Bi<sub>2</sub>Si<sub>3</sub>O<sub>9</sub> in P6<sub>3</sub>/m, no. 176, Ag<sub>Bi</sub> defect, 1 in 4 / r²SCAN+D3(BJ)-ATM / cell spin magnetic moment 2 μ_B / maximum local spin moment 0.689 μ_B
aphthitalite (NaK<sub>3</sub>S<sub>2</sub>O<sub>8</sub>), H<sub>i</sub><sup>0</sup> defect, 28-atom cell / SCAN / cell spin magnetic moment 1 μ_B / maximum local spin moment 0.319 μ_B
TlNaO in Pmmn, no. 59, Pb<sub>Tl</sub> defect, 1 in 8 / TASK / cell spin magnetic moment 1 μ_B / maximum local spin moment 0.196 μ_B
Ca<sub>3</sub>SiO in Imma, no. 74, Cr<sub>Ca</sub> defect (10-fold site), 4.17% Cr / Hartree-Fock / cell spin magnetic moment 4 μ_B / maximum local spin moment 3.677 μ_B
La<sub>2</sub>CN<sub>3</sub>Cl in Cmmm, no. 65, V<sub>Cl</sub><sup>0</sup> defect, 28-atom cell / DFT (LDA) (remark: doubtful) / cell spin magnetic moment 0.000 μ_B / maximum local spin moment 0.000 μ_B
MoK<sub>2</sub>O<sub>3</sub>S in P-1, no. 2, F<sub>S</sub> defect, 1 in 4 / DFT-r2SCAN / cell spin magnetic moment 1 μ_B / maximum local spin moment 0.375 μ_B
AgAlSSe in I212121, Zn substituting for Al, 1 in 8 / DFT-PBEsol (remark: doubtful) / cell spin magnetic moment 0.419 μ_B / maximum local spin moment 0.057 μ_B
RhRu<sub>3</sub> in P-6m2, no. 187, Co<sub>Rh</sub> defect (site 2 of 2), 16.7% Co / DFT-PBEsol (remark: doubtful) / cell spin magnetic moment 1.085 μ_B
GeS<sub>2</sub> in P4<sub>2</sub>/nmc, no. 137, Au<sub>Ge</sub> defect, 1 in 8 / rev-vdW-DF2 / cell spin magnetic moment 0.972 μ_B / maximum local spin moment 0.089 μ_B
Hf5S8Se2 in P3m1, Cl substituting for Se (site 1 of 2), 1 in 6 / MS-B86bl (remark: doubtful: the moment doesn't fit the electron count, so bands are partly filled on this k-mesh) / cell spin magnetic moment 0.559 μ_B / maximum local spin moment 0.109 μ_B
ThNa<sub>2</sub>F<sub>6</sub> in P321, no. 150, V<sub>F</sub><sup>0</sup> defect (12-fold site), 27-atom cell / DFT-PBEsol / cell spin magnetic moment 1 μ_B / maximum local spin moment 0.108 μ_B
ZnMgTe<sub>2</sub> in Pnma, no. 62, V<sub>Zn</sub><sup>0</sup> defect, 32-atom cell / r²SCAN+D3(BJ) (remark: doubtful: the moment doesn't fit the electron count, so bands are partly filled on this k-mesh) / cell spin magnetic moment 1.336 μ_B / maximum local spin moment 0.376 μ_B
TiCaF<sub>6</sub> in Fm-3m, no. 225, O<sub>F</sub> defect, 1 in 24 / DFT-r2SCAN / cell spin magnetic moment 1 μ_B / maximum local spin moment 0.775 μ_B
TaTl<sub>3</sub>S<sub>4</sub> in I-43m, no. 217, Mo<sub>Ta</sub> defect, 1 in 4 / DFT (LDA) / cell spin magnetic moment 1 μ_B / maximum local spin moment 0.555 μ_B
V<sub>3</sub>Ba<sub>2</sub>O<sub>9</sub> in P2<sub>1</sub>, no. 4, W<sub>V</sub> defect (site 2 of 3), 1 in 6 / DFT-PBEsol / cell spin magnetic moment 3 μ_B / maximum local spin moment 1.123 μ_B
Fr4OCl2 in I4/mmm, F substituting for O, 1 in 5 / DFT-HSE06 (remark: doubtful) / cell spin magnetic moment 0.999 μ_B
monoclinic WO<sub>3</sub> in P2<sub>1</sub>/c, no. 14, In<sub>W</sub> defect (site 2 of 2), 1 in 8 / DFT-PBEsol (remark: doubtful) / cell spin magnetic moment 3 μ_B
pyrite-type PbO2 in Pa-3, Ga substituting for Pb, 1 in 8 / DFT-r2SCAN / cell spin magnetic moment 1.031 μ_B / maximum local spin moment 0.145 μ_B
GdPS in Pnma, no. 62, Se<sub>S</sub> defect (site 2 of 2), 1 in 16 / DFT-r2SCAN / cell spin magnetic moment 112 μ_B / maximum local spin moment 7.026 μ_B
Co in Fm-3m, Ca substituting for Co, 1 in 27 / DFT-r2SCAN (remark: doubtful) / cell spin magnetic moment 46.77 μ_B
H<sub>2</sub>MnPO<sub>5</sub> in P-1, no. 2 / DFT-r2SCAN / cell spin magnetic moment 16 μ_B / maximum local spin moment 3.717 μ_B
6H-ZnS in P63mc, B substituting for Zn (site 2 of 3), 1 in 18 / DFT-PBEsol (remark: doubtful) / cell spin magnetic moment 0.373 μ_B / maximum local spin moment 0.030 μ_B
CdKCl<sub>3</sub> in Imma, no. 74, O<sub>Cl</sub> defect (4-fold site), 1 in 18 / DFT-PBEsol / cell spin magnetic moment 1 μ_B / maximum local spin moment 0.795 μ_B
FeCo in P-6m2, no. 187, Ru<sub>Fe</sub> defect, 1 in 18 / r²SCAN+rVV10 (remark: doubtful) / cell spin magnetic moment 79.45 μ_B
SnS<sub>2</sub> in R-3m, no. 166, B<sub>Sn</sub> defect (site 1 of 2), 1 in 12 / rVV10 / cell spin magnetic moment 1 μ_B / maximum local spin moment 0.317 μ_B
MgK<sub>2</sub>C<sub>2</sub>O<sub>6</sub> in R-3m, no. 166, Na<sub>Mg</sub> defect, 1 in 4 / WC (remark: doubtful: the moment doesn't fit the electron count, so bands are partly filled on this k-mesh) / cell spin magnetic moment 0.613 μ_B / maximum local spin moment 0.029 μ_B
Mo<sub>2</sub>Ti<sub>2</sub>S<sub>7</sub>Te in P3m1, no. 156, Mo<sub>Ti</sub><sup>0</sup> defect (6-fold site), 36-atom cell / r²SCAN+D3(BJ)-ATM (remark: doubtful) / cell spin magnetic moment 4.405 μ_B
Zn<sub>4</sub>Mg<sub>4</sub>S<sub>5</sub>Se<sub>3</sub> in P3m1, no. 156, V<sub>Zn</sub><sup>0</sup> defect (site 1 of 4), 48-atom cell / r²SCAN+rVV10 / cell spin magnetic moment 2 μ_B / maximum local spin moment 0.303 μ_B
SnSi<sub>2</sub>Ge<sub>3</sub> in P6<sub>3</sub>mc, no. 186, V<sub>Si</sub><sup>0</sup> defect (site 2 of 2), 36-atom cell / BEEF-vdW (remark: doubtful) / cell spin magnetic moment 0.329 μ_B / maximum local spin moment 0.032 μ_B
Zn<sub>7</sub>CdO<sub>8</sub> in Amm2, no. 38, Ni<sub>Zn</sub> defect (site 1 of 4), 1 in 14 / DFT-r2SCAN / cell spin magnetic moment 2 μ_B / maximum local spin moment 1.631 μ_B
MoZnO<sub>4</sub> in C2/m, no. 12, F<sub>O</sub> defect (site 3 of 5), 1 in 16 / DFT-r2SCAN / cell spin magnetic moment 1 μ_B / maximum local spin moment 0.429 μ_B
CaAsN in P2<sub>1</sub>/m, no. 11, V<sub>As</sub><sup>0</sup> defect, 48-atom cell / DFT-PBEsol (remark: doubtful) / cell spin magnetic moment 0.333 μ_B / maximum local spin moment 0.051 μ_B